HfZr$_2$TiO$_8$ (space group #21) was studied in PBEsol, where its E$_{form}$ equals -3.44 eV/atom.
Within PET-MAD-S 1.6+D3(BJ) (machine-learned potential), Cd$_6$S$_5$Se (space group #156) is found to have an E$_{form}$ of -0.83 eV/atom.
Within MACE-MPA-0 (machine-learned potential), PbMgZnN$_2$ (space group #13) is found to have an E$_{form}$ of 0.02 eV/atom.
Pd$_2$GeSi (space group #26) was studied in PET-OMat-S (machine-learned potential), where its E$_{form}$ equals -0.47 eV/atom.